Computed values

We ran HSE06 on r²SCAN geometries on an In atom (bonded to 5 O at 2.06 to 2.18 Å) in low-density amorphous InGaZnO4 (5.53 g/cm³) (quenched sample no. 8, free of defects) (remark: such values missed their lab check, which had only other elements; a learned potential made the glass) and found that its C_Q(¹¹⁵In) is -203 MHz.